DFT results

HSE06 gives the (100) surface of Mo3IrPt2 (P2/m) (9.7 Å film) (remark: doubtful: it includes the strain energy of another functional's geometry) a surface energy σ of 2.73 J m⁻². r2SCAN+SOC gives the SrAg2GaSn(0 1 0) surface (Imm2) (6.7 Å thin film) a surface energy σ of 0.78 J m⁻². r2SCAN+SOC gives the TiPtAu(1 1 0) surface (I4mm) (7.1 Å thin film) (remark: doubtful: it includes the strain energy of another functional's geometry) a surface energy σ of 1.55 J m⁻². MACE-MPA-0 (machine-learned potential) predicts that the (0001) surface of NbMo6 (R-3m) (12.7 Å film) has a surface energy σ of 3.40 J m⁻². HSE06 gives the AgCu3(1 1 0) surface (P4/mmm) (7.6 Å thin film) (remark: doubtful: it includes the strain energy of another functional's geometry) a surface energy σ of 1.13 J m⁻². HISS+SOC predicts that the (11-20) surface of Ba2AuP (R3m) (11.4 Å film) (remark: doubtful: it includes the strain energy of another functional's geometry) has a surface energy σ of 0.40 J m⁻². PBEsol predicts that the Fe3Ga2(10-11) surface (R-3m) (10.1 Å thin film) has a surface energy σ of 1.98 J m⁻². SevenNet-l3i5 (machine-learned potential) predicts that the Mg2PdAu8(1 1 0) surface (C2/m) (7.8 Å thin film) has a surface energy σ of 0.92 J m⁻². r2SCAN gives the Al3B2As5(1 0 0) surface (I-4m2) (7.4 Å thin film) a surface energy σ of 0.83 J m⁻². SOGGA gives the Pb4SnSeTe4(11-20) surface (R-3m) (6.7 Å thin film) (remark: doubtful: it includes the strain energy of another functional's geometry) a surface energy σ of 0.53 J m⁻². HSE03 gives the Nb5Cr4Fe(1 1 0) surface (P4/mmm) (8.6 Å thin film) (remark: doubtful: it includes the strain energy of another functional's geometry) a surface energy σ of 1.95 J m⁻². MACE-MPA-0 (machine-learned potential) gives the (101) surface of Ta5Rh4Pt (P4/mmm) (8.4 Å film) a surface energy σ of 2.45 J m⁻².